1. MnZr₂O₆ (C2/m): r2SCAN+U bulk elastic modulus 220 GPa
2. double perovskite Ba₂CoWO₆, gap: own, wavelength: 193, period: 100, width: 30, height: 150: Meep, on r2SCAN with the gap of VASP's r2SCAN WGP ER (λ = 193 nm) 8.0 dB, wire-grid polarizer transmittance at 193 nm 52 %